Calculated properties

At the HSE06 hybrid DFT level, Cr2 O1 Se1 (P21/m, No. 11) shows a computed band gap of 1.81 eV.

At the r2SCAN meta-GGA level, CaYAgSe3 (C2/m) shows a computed band gap of 0.92 eV.

According to HSE06 hybrid DFT, Rb2B2S7 (C2/c) has a computed band gap of 3.82 eV.

At the HSE06 hybrid DFT level, C10H8N4S (P3221, No. 154) shows a computed band gap of 4.85 eV.

At the HSE06 hybrid DFT level, Cu1 Fe1 S4 (P2/m, No. 10) shows a computed band gap of 0.00 eV.

At the HSE06 hybrid DFT level, Ag1 F6 Sr2 (P-1, No. 2) shows a computed band gap of 2.94 eV.

At the HSE06 hybrid DFT level, Ag1 Te8 Ti4 (F-43m, No. 216) shows a computed band gap of 0.00 eV.

According to HSE06 hybrid DFT, Ac1 Br6 Na2 Rb1 (R3, No. 146) has a computed band gap of 5.58 eV.